DFT results

According to r²SCAN, AgZn2InS4 (silver zinc indium sulfide) (space group I-42m) has a powder SHG coefficient of 11.0 pm/V, a d_max for E(2ω) ∥ E(ω) of 15.0 pm/V and a Miller's delta of 0.088 pm/V.

At the r²SCAN level, BeSnAsP (space group Cc) shows a powder SHG coefficient of 31.6 pm/V, a d_max for E(2ω) ∥ E(ω) of 52.1 pm/V and a Miller's delta of 0.035 pm/V.

According to r²SCAN, ZnAlON (space group Pca21) has a powder SHG coefficient of 1.99 pm/V, a d_max for E(2ω) ∥ E(ω) of 4.53 pm/V and a Miller's delta of 0.066 pm/V.

At the r²SCAN level, W3Se4S2 (space group P-6m2) shows a powder SHG coefficient of 3.85 pm/V, a d_max for E(2ω) ∥ E(ω) of 5.58 pm/V and a Miller's delta of 0.004 pm/V.

At the r²SCAN level, I-copper tungsten sulfide shows a powder SHG coefficient of 22.2 pm/V, a d_max for E(2ω) ∥ E(ω) of 30.3 pm/V and a Miller's delta of 0.149 pm/V.

According to r²SCAN, CsSiB3O7 (space group Pna21) has a powder SHG coefficient of 0.47 pm/V, a d_max for E(2ω) ∥ E(ω) of 0.81 pm/V and a Miller's delta of 0.169 pm/V.

According to r²SCAN, AuCu2PS4 (space group I-42m) has a powder SHG coefficient of 28.4 pm/V, a d_max for E(2ω) ∥ E(ω) of 38.7 pm/V and a Miller's delta of 0.043 pm/V.

According to r²SCAN, AgScTe2 (space group R3m) has a powder SHG coefficient of 27.8 pm/V, a d_max for E(2ω) ∥ E(ω) of 37.9 pm/V and a Miller's delta of 0.030 pm/V.

According to r²SCAN, thallium pentaphosphide (space group Pmc21) has a powder SHG coefficient of 50.1 pm/V, a d_max for E(2ω) ∥ E(ω) of 87.0 pm/V and a Miller's delta of 0.065 pm/V.

According to r²SCAN, Cs3BiO3 (cesium bismuth oxide) (space group P213) has a powder SHG coefficient of 0.16 pm/V, a d_max for E(2ω) ∥ E(ω) of 0.22 pm/V, an optical refractive index of 1.84 and a Miller's delta of 0.012 pm/V.

According to r²SCAN, Ag4SO4Te (space group P213) has a powder SHG coefficient of 13.2 pm/V, a d_max for E(2ω) ∥ E(ω) of 18.0 pm/V, an optical refractive index of 2.519 and a Miller's delta of 0.086 pm/V.

At the r²SCAN level, LuBiO3 (lutetium bismuth oxide) (space group C2/c) shows a powder SHG coefficient of 0.00 pm/V and a d_max for E(2ω) ∥ E(ω) of 0.00 pm/V.

At the r²SCAN level, MgCdZn2S4 (magnesium cadmium zinc sulfide) (space group I-42m) shows a powder SHG coefficient of 6.62 pm/V, a d_max for E(2ω) ∥ E(ω) of 9.05 pm/V and a Miller's delta of 0.106 pm/V.

At the r²SCAN level, Ba2MgSbAs (space group Cmc21) shows a powder SHG coefficient of 10.8 pm/V, a d_max for E(2ω) ∥ E(ω) of 18.2 pm/V and a Miller's delta of 0.026 pm/V.

According to r²SCAN, indium monosulfide (space group R3m) has a powder SHG coefficient of 63.7 pm/V, a d_max for E(2ω) ∥ E(ω) of 96.7 pm/V and a Miller's delta of 0.081 pm/V.

At the r²SCAN level, indium metaphosphate (space group Cc) shows a powder SHG coefficient of 0.56 pm/V, a d_max for E(2ω) ∥ E(ω) of 0.81 pm/V and a Miller's delta of 0.149 pm/V.